First-principles data

* MgCdSSe [R3m]: GGA-PBEsol calculated band gap 1.3 eV
* HfTiSe2Te2 [P-3m1], uniaxial strain ε = +0.5% along [11-20]: HSE06+D3(BJ) calculated band gap 0.0 eV
* Ru2Co2Ni [P2/m], -2% biaxial strain in the (001) plane: r²SCAN density of states within about 0.2 eV of the Fermi level 1.035 states/eV per atom, spin polarisation near the Fermi level -26.24 %, largest spin moment on one atom 2.051 μB, energy relative to the unstrained cell 17.27 meV/atom, mean in-plane stress, positive in tension -11.71 GPa
* HfSnS2Te2 [P3m1]: PET-MAD-S 1.6 (machine-learned potential) (remark: doubtful: it includes the strain energy of another functional's geometry) energy of formation -0.8 eV per atom
* MgPb4S5 [Immm]: GGA-PBEsol energy of formation -0.7 eV per atom
* BaCaZn2Ge2 [P-3m1]: HSEsol (remark: without LO-TO splitting) top optical phonon 222 cm⁻¹
* VNb4N5 [P-6m2]: DFT-LDA volume 10 Å³ per atom
* Be3Zn5S7Se [P3m1]: r²SCAN lowest optical phonon at the zone centre (negative if imaginary) 36.81 cm⁻¹, lattice thermal conductivity across the c axis at 300 K 14.06 W/(m K), lattice thermal conductivity along the c axis at 300 K 9.236 W/(m K), mean lattice thermal conductivity at 300 K with a single isotope of each element 13.09 W/(m K)
* LiInSSe [I212121]: r²SCAN transverse speed of sound in a polycrystal 2.051 km/s, elastic Debye temperature 235.0 K
* MnFe3 [Pm-3n]: MEAM (force field) volume 12 Å³ per atom
* LaMnSi [P4/nmm]: GGA-PBEsol energy of formation -0.5 eV per atom
* Ru4Al3Ge [Pmmm]: LAK density of states within about 0.2 eV of the Fermi level 0.666 states/eV per atom
* Ti2CO [R3m]: RPA@r²SCAN energy of formation -1.8 eV per atom
* Sc3Bi2Se [Immm]: r²SCAN lowest optical phonon at the zone centre (negative if imaginary) 52.42 cm⁻¹
* Nb6Cu3Ag [Amm2], biaxial ε_∥ = -1.5%, (010) plane: PET-OMat-S (machine-learned potential) lowest optical phonon at the zone centre (negative if imaginary) 39.66 cm⁻¹
* W2NiAl3 [R-3m], -4.5% uniaxial strain along [0001]: OFR2 volume 13 Å³ per atom
* AlPSe4 [I-4]: MACE-MPA-0 (machine-learned potential) energy of formation -0.4 eV per atom
* MgAgBi [P4/nmm]: GGA-PBEsol (remark: without LO-TO splitting) top optical phonon 186 cm⁻¹
* SrHfO3 [R-3]: PET-OMAD-S (machine-learned potential) volume 14 Å³ per atom
* HfThBr8 [I-4m2]: GGA-PBEsol mean electron mass 1.34 electron masses
* MoMn5 [C2/m]: GGA-PBEsol energy of formation 0.1 eV per atom
* HfAuCu4 [F-43m], under 2 GPa pressure: r²SCAN calculated band gap 0.0 eV
* MnCo7 [Fm-3m]: GGA-PBEsol net moment 1.5 μB per atom
* Cs3RbSr2Ca2As4 [Fmm2]: r²SCAN volume 39 Å³ per atom
* LiCdN [R3m]: mTASK calculated band gap 0.0 eV
* cubic RuTe2, under 2 GPa pressure: GGA-PBEsol bulk modulus 142 GPa
* CdS [R3m]: HSE calculated band gap 2.1 eV [experimental value: CdS (hexagonal (greenockite)): band gap = 2.42 eV (direct)]
* CuPtSn8 [C222]: r²SCAN density of states within about 0.2 eV of the Fermi level 0.386 states/eV per atom
* Pt2RhAuZn2 [I4/mmm]: r²SCAN energy of formation -0.3 eV per atom
* ordered W0.5Mo0.5Pt [I4/mmm]: PBEsol+DMFT largest lasting moment of a d shell in the paramagnet 0.121 μB, largest instantaneous moment of a d shell 1.742 μB, mass enhancement of the quasiparticles 1.050
* NbVWSi6 [Fmm2]: GGA-PBEsol bulk modulus 199 GPa
* Ga2Al2N3As [P3m1], under 20 GPa pressure: r²SCAN (remark: without LO-TO splitting) top optical phonon 776 cm⁻¹